Task: estimate the r2SCAN meta-GGA result for neutral antisite Mg on the Ga sublattice in MgGa$_3$ in P6$_3$/mmc (24-atom supercell, Mg-rich conditions) (remark: doubtful).
Answer: defect formation enthalpy ΔH$_f$ -0.41 eV